First-principles data

amorphous SiO2 with 4.1 OH per nm², reaction O-H* + HfCp(NMe2)3 → O-Hf(NMe2)3* + CpH (HfCp(NMe2)3 = (cyclopentadienyl)tris(dimethylamido)hafnium), 1.45 nm² cell, gas at 10 Pa by transition-state theory on r²SCAN+rVV10 (remark: this method missed its lab check on sticking probabilities; a lower path may exist; includes a surface proton's move; one patch of a glass that a learned potential made; the slab has a lower form; with estimated vibrations) => log10 of the net turnover frequency in s⁻¹ at 150 °C, neglecting competing reactions -8.7, log10 of the net turnover frequency in s⁻¹ at 250 °C, neglecting competing reactions -8.0, log10 of the net turnover frequency in s⁻¹ at 350 °C, neglecting competing reactions -7.5, log10 of the net turnover frequency in s⁻¹ at 450 °C, neglecting competing reactions -7.1